Calculated properties

Within HSE, Al2MgGeP4 (Pmn21, #31) is found to have a calculated band gap of 2.05 eV.
Within HSEsol, TcMo11La11SrN36 (P1, #1) is found to have a calculated band gap of 2.71 eV.
Within r2SCANh, ReAlO4 (C2/m, #12) is found to have a calculated band gap of 0.60 eV.
Within r²SCAN, niobium dioxide (NbO2) (Pna21, #33) is found to have a calculated band gap of 0.57 eV. In the lab, NbO2 (I41/a) shows a band gap of 0.88 eV.
Within DD-r2SCANH with spin-orbit coupling, gallium oxide (Ga2O3) (R-3m, #166) is found to have a calculated band gap of 5.57 eV. In experiments on Ga2O3 (monoclinic, C2/m), the band gap is 4.9 eV.
Within HSE, Tl2WO4 (P-1) is found to have a calculated band gap of 2.96 eV.
Hg2Pd5La (I4/mmm, #139) was studied in r²SCAN, where its calculated band gap equals 0.00 eV.
Ca6C9H9Br10Cl2 (P-3, #147) was studied in HSE, where its calculated band gap equals 3.21 eV.
Within HSE, Nb3BiAg3Na9O16 (R3m, #160) is found to have a calculated band gap of 1.33 eV.
Within HSE, SnPt2Hf2Ge (Pmn21, #31) is found to have a calculated band gap of 0.00 eV.
VAg3Te4 (P-43m, #215) was studied in r²SCAN, where its calculated band gap equals 0.63 eV.
Within HSE, MnCaO2 (R-3m, #166) is found to have a calculated band gap of 3.99 eV.
AlSiCN (P3m1, #156) was studied in HSE, where its calculated band gap equals 4.09 eV.
PtRbCs (P63/mmc, #194) was studied in HSE, where its calculated band gap equals 2.27 eV.
Sn16Al31AuTe16 (P2, #3) was studied in HSEsol, where its calculated band gap equals 0.70 eV.
Within HSE, NiGeO3 (R-3, #148) is found to have a calculated band gap of 4.76 eV.